Calculated properties

fluorite-type Sn2Pt, Sc_Sn defect, substituted fraction x = 1/16; HSE; DOS within ~0.4 eV of EF: 0.277 states/eV per atom
ZnPd2Ti (I4/mmm), substitutional vanadium on the Ti site, substituted fraction x = 1/8; r2SCAN+rVV10; spin polarization near the Fermi level: 7.37 %; net magnetic moment of the simulation cell (spin only): 2.094 Bohr magnetons; largest atomic spin magnetic moment: 2.135 Bohr magnetons
beta1-AlCu3, Sb_Al defect, substituted fraction x = 1/8; HSE; DOS within ~0.4 eV of EF: 0.227 states/eV per atom
Au3Ag2CuIn2 (Cm); GGA-PBEsol; DOS within ~0.2 eV of EF: 0.284 states/eV per atom